Computed values

With transition-state theory on HSE06-D3(BJ)//r2SCAN+rVV10 (no better than guessing on published processes), we obtain for the initial uptake of bis(ethylcyclopentadienyl)ruthenium with no inhibitor on amorphous MoO3 with 4.1 OH per nm² (a model of molybdenum's native oxide) versus methylated amorphous SiO2 (a model of SiOCH), with 2.8 Si-CH3 and 1.4 OH per nm² (precursor at 10 Pa) (remark: r2SCAN+rVV10 missed its lab check on sticking probabilities; first steps on ideal surfaces, not a film's selectivity; one patch of a glass that a learned potential made; the slab may have a lower form; this approach missed its lab check on selectivity; uptake on SiOCH may be too high) an orders of magnitude in uptake-rate ratio, oxidized Mo over SiOCH, at 350 °C of 10.6.